DFT (PBE) predicts that HfTiO4 (R-3m) (on the lattice of HfZrO4) has an electron effective mass m* of 1.22 m₀.
DFT (PBE) gives rhombohedral ordered In1.5Ga0.5O3 (R3, No. 146) an electron effective mass m* of 0.15 m₀.